Computed values

gaseous CF3CO, name: trifluoroacetyl radical by PBE0-D3(BJ)//ωB97X-D3(BJ) → adiabatic ionization energy 8.71 eV
low-density amorphous InGaZnO₄ (5.53 g/cm³), H atom (neighbours Ga at 1.72 Å (which has 3 O), Ga at 1.72 Å (3 O), In at 2.43 Å (4 O); nearest O at 2.64 and 2.73 Å) at an O vacancy holding one H (charge +1; as H on metal; the missing O was bonded to 1 In and 2 Ga; nearest metals Ga at 1.8 Å, Ga at 1.8 Å, In at 2.2 Å, Zn at 3.4 Å and In at 3.4 Å) by LAK on r2SCAN geometries (remark: such values missed their lab check, which had only other elements; a learned potential made the glass) → ²H C_Q 0.078 MHz, EFG asymmetry parameter η 0.34